Relaxed structures from a DFT study of Ga on As's site next to Si on As's site in GaAs (F-43m)

They can include metastable forms and reference structures, such as a clean host or a free molecule. Learned potentials proposed many of the starting structures, and made any amorphous part.

A periodic cell (As126Ga129Si, net moment 3 μB), relaxed in r2SCAN:
256
Lattice="-11.3357 11.3357 11.3357 11.3357 -11.3357 11.3357 11.3357 11.3357 -11.3357" pbc="T T T"
Ga 11.335 8.504 -8.5
Ga 8.502 11.341 -8.501
As 7.088 7.087 -7.085
As 12.752 7.087 -7.083
As 9.918 9.919 -7.086
As 7.085 12.74 -7.087
Ga 11.339 5.667 -5.666
Ga 8.505 8.503 -5.661
Ga 11.328 11.338 -5.666
Ga 8.486 14.168 -5.669
Ga 5.667 16.988 -5.669
Ga 5.635 11.375 -5.628
As 12.755 4.249 -4.25
As 9.923 7.082 -4.251
As 7.088 9.92 -4.266
As 9.911 12.752 -4.251
As 4.251 18.413 -4.251
As 7.088 4.249 -4.248
As 4.26 7.086 -4.247
As 7.075 15.577 -4.24
Ga 5.622 14.124 -2.857
Ga 5.666 2.834 -2.835
Ga 11.337 2.834 -2.834
Ga 17.001 2.831 -2.832
Ga 2.835 5.669 -2.836
Ga 8.503 5.671 -2.833
Ga 14.17 5.668 -2.834
Ga 5.677 8.519 -2.835
Ga 11.334 8.503 -2.833
Ga 8.49 11.333 -2.833
Ga 2.922 11.423 -2.82
Ga 2.831 16.992 -2.833
As 1.419 1.417 -1.419
As 12.753 1.417 -1.417
As 18.421 1.417 -1.417
As 4.252 4.251 -1.417
As 9.919 4.251 -1.418
As 15.587 4.251 -1.417
As 1.422 7.081 -1.409
As 7.085 7.087 -1.417
As 12.754 7.087 -1.418
As 4.251 9.917 -1.405
As 9.918 9.92 -1.418
As 1.416 12.753 -1.405
As 7.084 12.761 -1.417
As 4.259 15.586 -1.416
As 1.418 18.419 -1.418
Ga 0.002 0 -0.001
Ga 17.002 0.002 0.002
Ga 2.834 2.834 -0.001
Ga 8.497 2.835 -0.006
Ga 14.171 2.832 0.002
Ga 19.835 2.833 0.003
Ga -0.006 5.66 0.008
Ga 5.669 5.671 -0.001
Ga 11.335 5.67 -0.003
Ga 17.002 5.666 0.003
Ga 2.839 8.502 0.007
Ga 8.504 8.503 0
Ga 0.001 11.34 0.007
Ga 5.683 11.34 0.003
Ga 11.335 11.334 0
Ga 2.838 14.185 0.003
Ga 8.502 14.165 0.001
Ga 0.001 17.005 0
Ga 5.663 17.004 0.001
Ga 2.832 19.836 0
As 1.417 -1.417 1.416
As 12.754 -1.416 1.414
As 18.426 -1.414 1.412
As -1.413 1.417 1.413
As 4.25 1.416 1.417
As 9.915 1.416 1.409
As 15.589 1.42 1.419
As 1.42 4.247 1.421
As 7.085 4.251 1.417
As 12.756 4.256 1.412
As -1.416 7.086 1.419
As 4.253 7.081 1.423
As 9.921 7.085 1.417
As 1.418 9.919 1.42
As 7.091 9.916 1.424
As -1.421 12.754 1.423
As 4.252 12.753 1.414
As 1.414 15.592 1.424
As -1.417 18.422 1.418
Ga 5.665 -2.833 2.835
Ga 2.831 0 2.834
Ga 8.493 0.006 2.822
Ga 14.169 0 2.836
Ga -0.005 2.833 2.837
Ga 5.666 2.835 2.832
Ga 11.326 2.842 2.819
Ga 17.004 2.835 2.848
Ga -2.836 5.665 2.837
Ga 2.834 5.667 2.837
Ga 8.501 5.67 2.833
Ga 14.175 5.668 2.834
Ga 0.002 8.504 2.836
Ga 5.669 8.502 2.836
Ga 11.339 8.501 2.836
Ga -2.835 11.336 2.837
Ga 2.837 11.338 2.832
Ga 8.506 11.336 2.837
Ga 0 14.171 2.836
Ga 5.668 14.17 2.832
Ga -2.832 17.003 2.833
Ga 2.835 17.008 2.837
As 7.084 -4.251 4.25
As 9.915 -1.419 4.244
As 15.614 -1.407 4.236
As 12.762 1.445 4.235
As 15.574 4.251 4.249
As 12.753 7.084 4.25
As 4.25 -1.415 4.252
As 1.415 1.416 4.252
As 7.085 1.417 4.251
As -1.42 4.249 4.253
As 4.251 4.249 4.254
As 9.921 4.254 4.25
As -4.253 7.082 4.253
As 1.416 7.084 4.253
As 7.086 7.085 4.253
As -1.418 9.918 4.253
As 4.251 9.919 4.251
As 9.921 9.918 4.253
As -4.253 12.753 4.253
As 1.418 12.753 4.251
As 7.085 12.752 4.25
As -1.417 15.587 4.253
As 4.251 15.586 4.25
Ga 14.209 -2.848 5.625
Ga 11.321 0.04 5.624
Ga 5.667 -5.667 5.667
Ga 11.336 -5.67 5.667
Ga 2.833 -2.832 5.669
Ga 8.5 -2.834 5.667
Ga 5.666 0 5.668
Ga 2.831 2.833 5.669
Ga 8.497 2.843 5.661
Ga 14.209 2.801 5.707
Ga -0.003 5.666 5.667
Ga 5.667 5.67 5.667
Ga 11.337 5.671 5.675
Ga -2.835 8.499 5.667
Ga 2.834 8.502 5.666
Ga 8.501 8.505 5.67
Ga 14.172 8.494 5.67
Ga -5.669 11.332 5.669
Ga 0.001 11.336 5.666
Ga 5.668 11.336 5.668
Ga -2.832 14.168 5.667
Ga 2.835 14.17 5.668
Ga -5.659 16.999 5.661
As 12.754 -7.084 7.084
As 4.251 -4.25 7.084
As 9.914 -4.256 7.085
As 1.415 -1.415 7.085
As 7.085 -1.416 7.085
Ga 12.784 -1.386 7.1
As 4.25 1.417 7.084
As 9.92 1.426 7.089
Si 15.591 1.421 7.061
As 1.414 4.249 7.085
As 7.083 4.254 7.088
As 12.755 4.253 7.07
As -1.418 7.083 7.084
As 4.25 7.085 7.086
As 9.916 7.089 7.085
As -4.252 9.916 7.085
As 1.417 9.918 7.084
As 7.084 9.921 7.085
As -7.085 12.751 7.084
As -1.417 12.752 7.086
As 4.25 12.752 7.084
As 7.081 15.583 7.082
Ga 11.337 -8.503 8.501
Ga 8.493 -5.676 8.506
Ga 5.667 -2.832 8.501
Ga 11.324 -2.846 8.516
Ga 2.832 0.001 8.501
Ga 8.503 0.001 8.5
Ga -0.006 2.831 8.499
Ga 5.668 2.832 8.5
Ga 11.353 2.843 8.501
Ga -2.84 5.662 8.496
Ga 2.831 5.666 8.499
Ga 8.505 5.669 8.503
Ga -5.671 8.495 8.499
Ga -0.002 8.5 8.499
Ga 5.668 8.503 8.501
Ga 11.337 8.5 8.503
Ga -8.501 11.334 8.501
Ga -2.836 11.333 8.499
Ga 2.833 11.335 8.502
Ga 8.502 11.336 8.502
As 9.919 -7.086 9.918
As 7.084 -4.25 9.918
As 4.251 -1.415 9.917
As 9.915 -1.412 9.927
As 1.414 1.416 9.917
As 7.085 1.418 9.919
As -1.421 4.249 9.917
As 4.249 4.249 9.916
As 9.921 4.251 9.919
As -4.253 7.081 9.917
As 1.416 7.084 9.916
As 7.085 7.085 9.918
As -7.086 9.915 9.917
As -1.418 9.917 9.916
As 4.251 9.919 9.918
As 9.921 9.92 9.917
As -4.253 12.751 9.916
Ga 2.834 -2.832 11.334
Ga 8.494 -2.839 11.344
Ga 5.668 0 11.335
Ga 2.834 2.83 11.332
Ga 8.505 2.835 11.335
Ga -0.003 5.666 11.331
Ga 5.669 5.663 11.33
Ga -2.836 8.499 11.331
Ga 2.832 8.502 11.332
Ga 8.504 8.501 11.333
Ga -5.672 11.336 11.332
Ga 0 11.333 11.332
As 4.251 -4.247 12.749
As 1.413 4.247 12.748
As -1.419 7.083 12.749
As 4.25 7.081 12.745
As -4.255 9.915 12.748
As 7.084 -7.086 12.754
As 1.417 -1.417 12.752
As 7.081 -1.414 12.757
As -1.414 1.416 12.755
As 4.25 1.416 12.752
As -4.251 4.25 12.751
As 7.085 4.251 12.752
As -7.086 7.087 12.755
Ga 5.667 -2.839 14.173
Ga 2.834 -0.003 14.17
Ga 0.001 2.831 14.171
Ga 5.669 2.832 14.167
Ga -2.835 5.666 14.168
Ga 2.839 5.659 14.158
Ga 0.001 8.502 14.161
Ga 5.675 8.492 14.155
As 4.25 -1.419 15.588
As 1.419 1.416 15.587
As -1.417 4.25 15.585
As 4.251 4.251 15.587
As 1.415 7.081 15.58
Ga 0.002 -0.001 17.005
Ga -2.833 2.833 17.003
Ga 2.834 2.832 17.004
As 1.419 -1.419 18.42
As -1.416 1.417 18.42

A periodic cell (As126Ga129Si, net moment 3 μB), relaxed in HSE06:
256
Lattice="-11.3671 11.3671 11.3671 11.3671 -11.3671 11.3671 11.3671 11.3671 -11.3671" pbc="T T T"
Ga 11.366 8.529 -8.523
Ga 8.527 11.374 -8.525
As 7.109 7.106 -7.106
As 12.787 7.108 -7.101
As 9.945 9.947 -7.105
As 7.106 12.776 -7.107
Ga 11.37 5.683 -5.681
Ga 8.529 8.526 -5.677
Ga 11.359 11.37 -5.681
Ga 8.509 14.208 -5.684
Ga 5.683 17.035 -5.684
Ga 5.656 11.405 -5.644
As 7.108 4.261 -4.259
As 12.79 4.262 -4.262
As 4.277 7.101 -4.253
As 9.951 7.102 -4.263
As 7.11 9.948 -4.277
As 9.938 12.789 -4.263
As 7.096 15.621 -4.25
As 4.263 18.464 -4.263
Ga 5.64 14.165 -2.863
Ga 5.682 2.841 -2.843
Ga 11.367 2.842 -2.842
Ga 17.047 2.839 -2.839
Ga 2.842 5.679 -2.844
Ga 8.527 5.687 -2.841
Ga 14.209 5.684 -2.841
Ga 5.697 8.546 -2.84
Ga 11.365 8.527 -2.84
Ga 8.515 11.367 -2.839
Ga 2.958 11.484 -2.797
Ga 2.841 17.04 -2.839
As 1.423 1.421 -1.422
As 12.788 1.422 -1.421
As 18.471 1.421 -1.421
As 4.264 4.263 -1.42
As 9.946 4.264 -1.422
As 15.629 4.263 -1.421
As 1.43 7.097 -1.408
As 7.105 7.107 -1.42
As 12.789 7.107 -1.422
As 4.268 9.943 -1.401
As 9.945 9.948 -1.421
As 1.417 12.793 -1.401
As 7.106 12.798 -1.418
As 4.272 15.631 -1.418
As 1.422 18.471 -1.421
Ga 0.002 0.001 -0.001
Ga 17.049 0.002 0.002
Ga 2.842 2.842 0
Ga 8.519 2.845 -0.007
Ga 14.21 2.841 0.002
Ga 19.889 2.84 0.005
Ga -0.007 5.675 0.011
Ga 5.684 5.688 -0.001
Ga 11.367 5.687 -0.003
Ga 17.049 5.681 0.005
Ga 2.847 8.528 0.014
Ga 8.528 8.527 0.001
Ga 0.002 11.373 0.014
Ga 5.702 11.373 0.007
Ga 11.366 11.365 0.001
Ga 2.847 14.228 0.007
Ga 8.527 14.205 0.002
Ga 0.001 17.054 0.001
Ga 5.679 17.052 0.002
Ga 2.839 19.892 0
As 1.421 -1.42 1.421
As 18.478 -1.417 1.415
As -1.416 1.421 1.417
As 4.262 1.42 1.421
As 9.941 1.422 1.412
As 15.632 1.424 1.423
As 1.423 4.259 1.426
As 7.103 4.264 1.42
As 12.791 4.27 1.415
As 18.469 4.261 1.424
As -1.421 7.105 1.425
As 4.264 7.1 1.429
As 9.948 7.105 1.422
As 1.421 9.947 1.428
As 7.112 9.944 1.43
As -1.425 12.79 1.429
As 4.265 12.79 1.42
As 1.418 15.637 1.43
As -1.421 18.474 1.422
Ga 5.679 -2.84 2.843
Ga 2.838 0.001 2.842
Ga 8.513 0.008 2.827
Ga 14.207 -0.001 2.839
Ga -0.005 2.841 2.846
Ga 5.681 2.845 2.839
Ga 11.356 2.852 2.824
Ga -2.845 5.68 2.846
Ga 2.842 5.682 2.847
Ga 8.524 5.687 2.84
Ga 14.215 5.686 2.842
Ga 0 8.526 2.846
Ga 5.686 8.526 2.845
Ga 11.37 8.525 2.844
Ga -2.843 11.368 2.846
Ga 2.846 11.372 2.842
Ga 8.531 11.368 2.847
Ga 0 14.211 2.845
Ga 5.685 14.211 2.842
Ga -2.839 17.05 2.84
Ga 2.842 17.057 2.847
Ga 17.05 2.842 2.857
As 9.935 -1.428 4.249
As 15.662 -1.409 4.242
As 12.8 1.454 4.242
As 7.102 -4.263 4.261
As 4.261 -1.419 4.264
As 1.419 1.42 4.264
As 7.103 1.422 4.262
As -1.424 4.261 4.266
As 4.262 4.261 4.266
As 9.947 4.268 4.261
As 15.617 4.265 4.26
As -4.265 7.101 4.266
As 1.42 7.103 4.265
As 7.105 7.105 4.265
As 12.788 7.104 4.262
As -1.423 9.946 4.265
As 4.263 9.947 4.264
As 9.949 9.945 4.266
As -4.265 12.788 4.266
As 1.421 12.789 4.264
As 7.105 12.788 4.263
As -1.421 15.631 4.265
As 4.262 15.63 4.263
Ga 14.28 -2.891 5.609
Ga 11.317 0.071 5.609
Ga 5.681 -5.683 5.683
Ga 2.84 -2.839 5.686
Ga 8.516 -2.841 5.684
Ga 5.68 0.002 5.683
Ga 2.838 2.841 5.685
Ga 14.247 2.815 5.723
Ga 8.519 2.854 5.676
Ga -0.003 5.682 5.684
Ga 5.682 5.686 5.683
Ga 11.367 5.688 5.69
Ga -2.844 8.522 5.684
Ga 2.841 8.526 5.683
Ga 8.524 8.529 5.686
Ga 14.211 8.518 5.686
Ga -5.684 11.364 5.685
Ga 0 11.367 5.683
Ga 5.683 11.368 5.684
Ga -2.84 14.207 5.683
Ga 2.842 14.209 5.684
Ga -5.672 17.044 5.676
As 4.262 -4.262 7.105
As 9.934 -4.274 7.099
As 1.418 -1.419 7.105
As 7.101 -1.419 7.104
Ga 12.827 -1.382 7.126
As 4.261 1.421 7.104
As 9.942 1.436 7.114
Si 15.64 1.431 7.073
As 1.418 4.261 7.105
As 7.102 4.267 7.108
As 12.789 4.268 7.091
As -1.422 7.104 7.105
As 4.261 7.105 7.105
As 9.943 7.109 7.104
As -4.264 9.943 7.105
As 1.421 9.946 7.104
As 7.103 9.949 7.105
As -7.104 12.787 7.104
As -1.421 12.787 7.105
As 4.261 12.787 7.104
As 7.099 15.625 7.102
Ga 11.367 -8.528 8.526
Ga 8.513 -5.695 8.533
Ga 5.681 -2.841 8.526
Ga 2.84 0.001 8.524
Ga 8.52 0.001 8.523
Ga -0.007 2.84 8.523
Ga 5.683 2.841 8.524
Ga 11.387 2.856 8.527
Ga -2.847 5.679 8.519
Ga 2.839 5.682 8.523
Ga 8.529 5.686 8.526
Ga -5.686 8.519 8.523
Ga -0.001 8.524 8.523
Ga 5.683 8.526 8.525
Ga 11.369 8.523 8.527
Ga -8.525 11.366 8.525
Ga -2.844 11.365 8.523
Ga 2.841 11.367 8.526
Ga 8.525 11.367 8.526
Ga 11.323 -2.885 8.567
As 9.946 -7.106 9.947
As 7.102 -4.263 9.947
As 4.262 -1.418 9.945
As 1.417 1.42 9.944
As 7.104 1.423 9.947
As -1.424 4.262 9.945
As 4.261 4.26 9.943
As 9.948 4.264 9.947
As -4.264 7.102 9.945
As 1.42 7.103 9.944
As 7.105 7.105 9.945
As -7.106 9.943 9.944
As -1.423 9.945 9.944
As 4.263 9.947 9.946
As 9.948 9.948 9.945
As -4.266 12.787 9.943
As 9.939 -1.411 9.959
Ga 2.842 -2.839 11.366
Ga 8.516 -2.848 11.378
Ga 5.683 0 11.367
Ga 2.842 2.837 11.362
Ga 8.529 2.843 11.366
Ga -0.003 5.681 11.362
Ga 5.686 5.678 11.36
Ga -2.845 8.523 11.362
Ga 2.841 8.524 11.362
Ga 8.528 8.525 11.364
Ga -5.689 11.367 11.362
Ga -0.002 11.367 11.362
As 4.262 -4.258 12.784
As 1.421 -1.42 12.788
As 7.101 -1.418 12.793
As -1.418 1.42 12.791
As 4.261 1.42 12.788
As -4.262 4.264 12.788
As 1.417 4.257 12.782
As 7.105 4.262 12.787
As -7.106 7.108 12.791
As -1.423 7.103 12.784
As 4.263 7.1 12.779
As -4.268 9.943 12.782
As 1.422 9.948 12.781
Ga 5.682 -2.846 14.213
Ga 2.842 -0.003 14.21
Ga 0.001 2.838 14.21
Ga 5.686 2.839 14.206
Ga -2.843 5.683 14.208
Ga 2.849 5.671 14.194
Ga 0.001 8.527 14.194
Ga 5.693 8.515 14.191
As 4.262 -1.422 15.632
As 1.423 1.419 15.631
As -1.422 4.261 15.629
As 4.263 4.262 15.629
As 1.414 7.094 15.616
Ga 0.002 -0.001 17.053
Ga -2.842 2.84 17.051
Ga 2.843 2.839 17.05
Ga 0 5.675 17.051
As 1.423 -1.423 18.472
As -1.42 1.42 18.472
As 1.422 4.26 18.472

A periodic cell (As126Ga129Si, net moment 1 μB), relaxed in HSE06:
256
Lattice="-11.3671 11.3671 11.3671 11.3671 -11.3671 11.3671 11.3671 11.3671 -11.3671" pbc="T T T"
Ga 11.366 8.528 -8.529
Ga 8.526 11.369 -8.527
As 7.118 7.119 -7.108
As 12.786 7.107 -7.105
As 9.947 9.949 -7.105
As 7.105 12.788 -7.102
Ga 5.705 5.704 -5.683
Ga 8.53 8.533 -5.683
Ga 5.682 11.368 -5.683
Ga 11.362 11.365 -5.677
Ga 8.526 14.205 -5.676
As 7.11 4.268 -4.26
As 12.784 4.265 -4.261
As 4.266 7.109 -4.263
As 9.948 7.104 -4.266
As 7.105 9.95 -4.261
As 4.261 12.79 -4.262
As 9.945 12.786 -4.253
As 7.106 15.625 -4.254
Ga 5.697 2.846 -2.833
Ga 2.845 5.691 -2.838
Ga 8.528 5.688 -2.842
Ga 14.211 5.682 -2.843
Ga 5.684 8.528 -2.845
Ga 11.368 8.521 -2.847
Ga 8.523 11.365 -2.833
Ga 5.684 14.204 -2.834
Ga 2.841 17.054 -2.842
As 1.425 1.424 -1.421
As 7.111 1.418 -1.416
As 12.783 1.423 -1.416
As 4.264 4.264 -1.42
As 9.943 4.258 -1.424
As 15.632 4.262 -1.421
As 7.101 7.106 -1.42
As 12.793 7.106 -1.42
As 4.249 9.939 -1.427
As 9.961 9.944 -1.43
As 7.107 12.789 -1.408
As 4.262 15.631 -1.42
Ga 5.689 -0.001 0.007
Ga 11.365 -0.003 0.004
Ga 2.843 2.842 0.002
Ga 8.527 2.837 0.003
Ga 14.212 2.841 0
Ga 19.895 2.836 -0.008
Ga -0.003 5.686 0.003
Ga 5.681 5.683 0
Ga 11.375 5.671 -0.013
Ga 2.827 8.524 -0.002
Ga 8.535 8.533 -0.021
Ga 5.663 11.369 -0.019
Ga 11.345 11.383 0.014
Ga 2.84 14.212 -0.001
Ga 5.683 17.047 0.007
Ga 2.838 19.894 -0.007
Ga 8.551 14.141 0.075
As 7.108 -1.424 1.425
As 12.786 -1.422 1.424
As 18.475 -1.417 1.416
As 4.261 1.418 1.421
As 9.948 1.42 1.425
As 15.633 1.42 1.419
As 21.313 1.418 1.417
As 1.412 4.257 1.419
As 7.099 4.256 1.417
As 12.788 4.263 1.425
As -1.423 7.105 1.424
As 4.238 7.092 1.412
As 9.931 7.09 1.405
As 1.413 9.948 1.421
As 7.067 9.902 1.423
As 4.26 12.787 1.425
As 1.418 15.635 1.416
As 7.106 15.624 1.423
As 4.258 18.473 1.418
Ga 8.333 11.605 2.595
Ga 11.45 8.477 2.728
Ga 5.681 -2.842 2.842
Ga 17.055 -2.835 2.839
Ga 2.838 -0.002 2.841
Ga 8.527 -0.001 2.844
Ga 14.21 -0.001 2.84
Ga -0.005 2.837 2.842
Ga 5.678 2.837 2.843
Ga 11.367 2.841 2.845
Ga 17.053 2.84 2.84
Ga -2.84 5.679 2.843
Ga 2.826 5.673 2.844
Ga 8.513 5.672 2.844
Ga 14.221 5.679 2.836
Ga -0.004 8.525 2.845
Ga -2.841 11.368 2.844
Ga 2.831 11.37 2.841
Ga -0.003 14.213 2.838
Ga 5.669 14.228 2.842
Ga -2.838 17.057 2.838
Ga 2.837 17.056 2.837
Ga 5.635 8.497 2.855
As 7.103 -4.262 4.262
As 12.793 -4.26 4.264
As 4.262 -1.421 4.262
As 9.948 -1.422 4.263
As 15.632 -1.418 4.262
As 1.41 1.411 4.263
As 7.105 1.42 4.262
As 12.79 1.421 4.262
As 4.234 4.237 4.261
As -1.423 4.258 4.266
As 9.944 4.263 4.263
As 15.634 4.262 4.269
As 7.032 7.042 4.251
As -4.258 7.1 4.266
As 1.411 7.099 4.266
As 12.792 7.111 4.276
As -1.423 9.944 4.267
As 4.239 9.942 4.267
As -4.258 12.791 4.264
As 1.414 12.791 4.262
As 7.08 12.786 4.307
As -1.422 15.632 4.26
As 4.252 15.637 4.271
Ga 10.111 9.844 4.441
Ga 8.426 8.505 5.599
Ga 5.686 -5.68 5.685
Ga 11.372 -5.676 5.69
Ga 2.841 -2.84 5.683
Ga 8.526 -2.842 5.682
Ga 14.211 -2.839 5.682
Ga 5.683 0 5.681
Ga 11.367 0.001 5.682
Ga 2.823 2.826 5.689
Ga 8.522 2.842 5.684
Ga 14.206 2.844 5.685
Ga 5.638 5.644 5.693
Ga -5.678 5.683 5.691
Ga -0.004 5.676 5.691
Ga 11.35 5.692 5.689
Ga -2.839 8.517 5.692
Ga 2.827 8.517 5.691
Ga 5.651 11.345 5.705
Ga -5.675 11.37 5.689
Ga -0.003 11.366 5.685
Ga -2.84 14.213 5.684
Ga 2.833 14.209 5.686
Ga -0.002 17.051 5.68
As 12.8 -7.094 7.108
As 4.263 -4.261 7.105
As 9.946 -4.258 7.107
As 1.423 -1.421 7.106
As 7.108 -1.419 7.1
As 12.787 -1.42 7.103
As 4.265 1.419 7.102
As 9.948 1.423 7.102
As 1.413 4.255 7.113
As 7.099 4.26 7.105
As 12.784 4.271 7.101
As -7.102 7.106 7.106
As -1.423 7.093 7.117
As 4.25 7.098 7.109
As 9.918 7.133 7.074
As -4.259 9.943 7.108
As 1.413 9.945 7.11
As 7.087 9.934 7.106
As -7.084 12.796 7.115
As -1.423 12.787 7.105
As 4.249 12.791 7.112
Ga 11.375 -8.512 8.529
Ga 8.527 -5.683 8.523
Ga 5.691 -2.842 8.52
Ga 11.363 -2.838 8.526
Ga 2.845 0.003 8.524
Ga 8.526 0.002 8.523
Ga 14.203 0.005 8.521
Ga 0 2.835 8.545
Ga 5.681 2.84 8.529
Ga 11.366 2.847 8.522
Ga -2.837 5.664 8.547
Ga 2.833 5.678 8.532
Ga 8.521 5.693 8.515
Ga -5.678 8.521 8.53
Ga -0.003 8.52 8.532
Ga 5.668 8.521 8.532
Ga 11.361 8.541 8.498
Ga -8.506 11.375 8.535
Ga -2.839 11.364 8.529
Ga 2.833 11.366 8.532
Ga 8.537 11.364 8.499
Ga 0 14.206 8.524
Ga 5.686 14.207 8.523
As 9.946 -7.099 9.949
As 7.107 -4.263 9.946
As 12.781 -4.261 9.945
As 4.278 -1.417 9.937
As 9.945 -1.418 9.947
As 1.428 1.408 9.947
As 7.108 1.422 9.944
As 12.786 1.424 9.946
As 4.261 4.262 9.948
As 9.945 4.27 9.938
As 7.102 7.107 9.944
As 12.781 7.115 9.929
As 9.947 9.95 9.936
As 7.111 12.781 9.932
As -1.431 4.234 9.979
As -4.261 7.098 9.953
As 1.414 7.1 9.952
As -7.094 9.944 9.952
As -1.422 9.943 9.951
As 4.253 9.947 9.951
Ga 5.693 -5.691 11.366
Ga 2.874 -2.853 11.354
Ga 8.526 -2.841 11.368
Ga 5.69 0.004 11.368
Ga 11.363 0.004 11.366
Ga 2.834 2.844 11.369
Ga 8.526 2.847 11.363
Ga 0.002 5.669 11.375
Ga 5.683 5.684 11.365
Ga 11.367 5.692 11.357
Ga -2.839 8.519 11.373
Ga 2.836 8.522 11.371
Ga 8.526 8.53 11.359
Ga 5.687 11.367 11.359
As 7.11 -7.111 12.786
As 4.277 -4.267 12.791
As 1.465 -1.402 12.753
As 7.108 -1.42 12.789
Si -1.33 1.401 12.819
As 4.274 1.428 12.783
As 9.945 1.424 12.786
As 1.431 4.27 12.801
As 7.11 4.268 12.785
As -1.421 7.098 12.792
As 4.27 7.112 12.787
As 9.948 7.109 12.782
As -9.948 9.947 12.783
Ga 5.692 -2.841 14.215
Ga 2.859 0.017 14.217
Ga -0.006 2.832 14.202
Ga 5.691 2.848 14.208
Ga -2.841 5.677 14.216
Ga 2.851 5.691 14.206
Ga -0.001 8.52 14.21
As 4.273 -1.416 15.631
As 1.509 1.51 15.629
As -1.403 4.275 15.634
As 4.298 4.295 15.627
Ga 0.091 0.104 17
Ga 2.851 -2.821 17.061
Ga -2.815 2.857 17.052
Ga 2.902 2.888 17.066
As 1.432 -1.391 18.47
As -1.397 1.434 18.467
As -4.262 4.261 18.469
Ga 0.001 0.001 22.727
